1T'-tantalum ditelluride (C2/m); rev-vdW-DF2; density of states within about 0.2 eV of the Fermi level 0.379 states/eV per atom